crystal & symmetry & case & functional & remark & maximum zone-center phonon frequency (no LO-TO splitting) [cm⁻¹] \\
\hline
rhombohedral Be$_2$CdZn$_2$S$_5$ & R3m & (11-20) in-plane biaxial strain of +2% & MACE-MPA-0 (machine-learned potential) & without LO-TO splitting & 556 \\